First-principles data

r²SCAN+rVV10 gives Pb3S2Se [#71] a volume per atom of 27 Å³ per atom.